Simulation summary

Within r2SCAN, Ti$_2$PdSn (P4/mmm) is found to have a C$_{11}$ of 168 GPa, a C$_{12}$ of 121 GPa, a C$_{13}$ of 109 GPa, a C$_{33}$ of 206 GPa, a C$_{44}$ of 77.1 GPa and a C$_{66}$ of 92.2 GPa.
K$_6$Au$_2$ICl$_3$ (C2/m) was studied in r²SCAN+rVV10, where its ⟨q$_{Bader}$⟩(K) equals 0.83 e, its ⟨q$_{Bader}$⟩(Au) equals -0.80 e, its ⟨q$_{Bader}$⟩(I) equals -0.79 e and its ⟨q$_{Bader}$⟩(Cl) equals -0.86 e.
VMoCr2 (P4/mmm) was studied in r2SCAN, where its V 3d projected DOS at the Fermi level (states/eV per V atom) equals 0.42, its Mo 4d projected DOS at the Fermi level (states/eV per Mo atom) equals 0.26 and its Cr 3d projected DOS at the Fermi level (states/eV per Cr atom) equals 0.34.
Within r2SCAN, Pt$_9$InSb$_2$ (P4/mmm) is found to have a ⟨q$_{Bader}$⟩(Pt) of -0.36 e, a ⟨q$_{Bader}$⟩(In) of 1.13 e and a ⟨q$_{Bader}$⟩(Sb) of 1.07 e.
GeF$_4$ (I4/mmm) was studied in HSE06, where its computed minimum direct band gap equals 6.68 eV and its computed E$_g$ (with SOC) equals 6.44 eV.
Within r2SCAN, Ta$_2$PdS$_5$ (C2/m) is found to have a n(Pd 4d) per atom summed over filled states of 8.9, a band center ε_4d − E$_F$ of occupied Pd states of -3.09 eV, a n(Ta 5d) per atom summed over filled states of 3.8, a n(S 3p) per atom summed over filled states of 4.4 and a band center ε_3p − E$_F$ of occupied S states of -3.70 eV.
Within r²SCAN+rVV10 shifted to the HSE06 gap, CaY$_2$Se$_4$ (Imma) is found to have a computed optical absorption onset relative to E$_g$ of 1.09 eV, a photon energy at which the direct absorption coefficient reaches 10 μm⁻¹ of 3.25 eV, a direct absorption coefficient at 589 nm of 0.091 per μm and a maximum theoretical PV efficiency for a 0.5-micrometer-thick absorber (direct absorption only) of 6.0 %.
Within r2SCAN, YPd$_2$Zn (P6$_3$/mmc) is found to have a DOS at E$_F$ of 0.43 per eV per atom.
TiGaAl (I41/amd) was studied in r2SCAN, where its nearest-neighbour bond length d(Ti–Al) equals 2.71 Å and its Ga–Ga nearest-neighbor distance equals 2.72 Å.
CaAu$_{11}$Al (C2/m) was studied in r2SCAN, where its ⟨q$_{Bader}$⟩(Ca) equals 1.54 e, its ⟨q$_{Bader}$⟩(Au) equals -0.32 e and its ⟨q$_{Bader}$⟩(Al) equals 2.00 e.
La$_4$PdSn$_8$ (Pmm2) was studied in r2SCAN, where its C$_{11}$ equals 118 GPa, its C$_{12}$ equals 38.6 GPa, its C$_{13}$ equals 38.7 GPa, its C$_{22}$ equals 100 GPa, its C$_{23}$ equals 46.4 GPa and its C$_{33}$ equals 66.1 GPa.
La2Zn3Ge6 (Cmcm) was studied in r2SCAN, where its C$_{44}$ equals 59.1 GPa, its C$_{55}$ equals 42.8 GPa and its C$_{66}$ equals 57.1 GPa.
Within r2SCAN, Cu$_4$InP$_{10}$ (R3m) is found to have a real part of the dielectric function at 633 nm of 14 and an absorptive part ε$_2$ of the complex permittivity for 633 nm light of 5.0.
Within r2SCAN, Sc2WMoC3 (Cm) is found to have a D(E$_F$) with spin-orbit interaction of 0.29 per eV per atom.
La$_{12}$ZrIn$_3$ (P4/mmm) was studied in r2SCAN, where its DOS at E$_F$ equals 1.21 per eV per atom.
TlBiSnTe$_3$ (P2$_1$/m) was studied in r²SCAN+rVV10, where its average Bader volume of Tl equals 32.2 Å^3, its average Bader volume of Bi equals 26.1 Å^3, its average Bader volume of Sn equals 27.0 Å^3 and its average Bader volume of Te equals 41.0 Å^3.
La2AuSn3 (Fmmm) was studied in r2SCAN, where its resistivity–mean free path product along the worst axis equals 37.8 ×10⁻¹⁶ Ω m².
Within r²SCAN shifted to the HSE06 gap, CuCd$_2$(PO$_4$)$_2$ (P$\bar{1}$) is found to have a photon energy at which the direct absorption coefficient reaches 1 μm⁻¹ of 4.24 eV, a computed optical absorption onset relative to E$_g$ of 0.13 eV, a photon energy at which the direct absorption coefficient reaches 10 μm⁻¹ of 4.77 eV, a direct absorption coefficient at 589 nm of 0.00 per μm and a maximum theoretical PV efficiency for a 0.5-micrometer-thick absorber (direct absorption only) of 0.0 %.
BaSrPd$_4$Si$_2$ (P$\bar{6}$m2) was studied in r2SCAN, where its DOS at E$_F$ equals 0.49 per eV per atom.
ZrBi2 (Pnnm) was studied in r²SCAN+rVV10, where its Drude plasma energy ħΩ_p equals 1.53 eV, its RMS Fermi velocity equals 3.44 ×10⁵ m/s, its electrical resistivity times electron MFP equals 79.9 ×10⁻¹⁶ Ω m², its ω$_p$,min equals 1.22 eV, its max. plasma freq. equals 1.81 eV and its best-axis ρλ equals 60.6 ×10⁻¹⁶ Ω m².
Y$_2$TaRh$_4$Ge$_3$ (P$\bar{4}$m2) was studied in r2SCAN, where its interband imaginary permittivity ε″ at 3 eV equals 14 and its interband imaginary permittivity ε″ at 5 eV equals 9.7.
Within r2SCAN, CaY2Ni4Al2 (C2/m) is found to have a ΔE$_f$ of -0.5 eV/atom.
Within r2SCAN, Sc$_2$ZnAl$_5$ (Pbam) is found to have a spectral reflectance R(λ) at 450 nm of 62 %, a spectral reflectance R(λ) at 550 nm of 63 %, a spectral reflectance R(λ) at 633 nm of 57 % and a spectral reflectance R(λ) at 650 nm of 57 %.
Within r²SCAN+U, RbGaUBr$_6$ (P$\bar{3}$1c) is found to have an average Bader volume of Rb of 30.8 Å^3, an average Bader volume of Ga of 24.5 Å^3, an average Bader volume of U of 20.4 Å^3 and an average Bader volume of Br of 43.8 Å^3.
Within r2SCAN, alpha-Ag$_3$VO$_4$ is found to have an average Bader volume of Ag of 18.3 Å^3, an average Bader volume of V of 7.4 Å^3 and an average Bader volume of O of 13.3 Å^3.
Within r2SCAN, Hf$_4$GeSb$_7$ (Pm) is found to have a Drude plasma energy ħΩ_p of 2.53 eV, an RMS Fermi velocity of 4.34 ×10⁵ m/s, an electrical resistivity times electron MFP of 35.8 ×10⁻¹⁶ Ω m², an ω$_p$,min of 1.23 eV, a max. plasma freq. of 3.29 eV and a best-axis ρλ of 22.3 ×10⁻¹⁶ Ω m².
KNaPbCl$_6$ (P$\bar{3}$1c) was studied in r²SCAN+rVV10, where its distance to the convex hull equals 37 meV atom⁻¹, its cohesive energy of the solid equals 2.95 eV/atom, its ρ equals 2.99 g cm⁻³ and its formation energy per atom including spin-orbit coupling equals -1.482 eV/atom.
Ca$_3$MgAu$_6$Ge$_4$ (Imm2) was studied in r2SCAN, where its average Bader volume of Ca equals 13.7 Å^3, its average Bader volume of Mg equals 5.9 Å^3, its average Bader volume of Au equals 25.2 Å^3 and its average Bader volume of Ge equals 20.4 Å^3.
Within r2SCAN, LaScRh (P4/nmm) is found to have a n(La 5d) per atom summed over filled states of 2.4, a band center ε_5d − E$_F$ of occupied La states of -1.77 eV, a n(La 4f) per atom summed over filled states of 0.2, a band center ε_4f − E$_F$ of occupied La states of -2.24 eV, a n(Sc 3d) per atom summed over filled states of 1.7 and a band center ε_3d − E$_F$ of occupied Sc states of -1.78 eV.
SrAu$_2$Si (Cmcm) was studied in r2SCAN, where its C$_{44}$ equals 20.0 GPa, its C$_{55}$ equals 31.1 GPa and its C$_{66}$ equals 33.1 GPa.
KWCl$_6$ (C2/c) was studied in r²SCAN+U+rVV10, where its V/N equals 26 Å³ per atom.
Within r²SCAN+rVV10, C$_9$H$_{13}$NO$_3$ (P$\bar{1}$) is found to have a computed bandgap of 4.9 eV.